{"formula": "perovskite (SrTiO3)_4 cell with N occupying 2 of the O positions and 1 more left vacant", "case": "lowest arrangement found, stress-free, space group P1, pseudocubic axes a ≤ b ≤ c, single domain at 0 K and fixed strain", "xc": "r²SCAN+rVV10 with its own Born charges and ε∞", "remark": "this method missed its lab check; the cell is polar, so this may be a frozen ferroelectric's response; omits the quantum motion that keeps real SrTiO3 non-polar", "static k-value in the a direction": 61.3, "total (electronic + ionic) dielectric constant along b": 54.8, "static k value in the c direction": 77.6}
{"formula": "gaseous GeCl4(NH3)⁻", "case": "doublet, in loosely held pieces, anion of: amminetetrachlorogermanium", "xc": "ωB97X-D3(BJ)", "shortest Ge–Cl distance [Å]": 2.210, "R_Ge–N [Å]": 3.418}
{"formula": "amorphous ternary oxide containing indium and zinc in a mole ratio of 1 to 1", "case": "O atom (neighbours Zn at 1.93 Å (which has 4 O), Zn at 1.96 Å (4 O), In at 2.06 Å (5 O), Zn at 2.23 Å (4 O); 2.31 Å from the defect) at interstitial H (charge 0; as H on metal; nearest metals Zn at 1.7 Å, Zn at 1.9 Å, Zn at 2.5 Å, Zn at 3.1 Å and Zn at 3.1 Å)", "xc": "HSE06 on r²SCAN geometries", "remark": "a learned potential made the glass; the structure isn't a minimum in HSE06; this form is never the stable one in HSE06", "local s spin magnetization inside the PAW sphere [electrons]": 0.006, "np↑ − np↓ within the atomic PAW sphere [electrons]": 0.077}
{"formula": "polar orthorhombic (Pca21) ZrO2 with Ti on 12.5% of the cation sites", "case": "(001) film at 0% biaxial strain, one quasi-random Zr28Ti4O64 cell", "xc": "DFT-LDA", "remark": "not checked against measurements", "mean static k value at fixed strain": 28.6, "low-frequency dielectric constant along the growth direction at constant strain": 30.2, "average ion-clamped dielectric constant ε∞": 5.78, "static dielectric constant along the long a axis at fixed strain": 24.2, "static dielectric tensor component ε22 at constant strain": 31.3, "clamped static relative permittivity along the polar axis c": 30.2}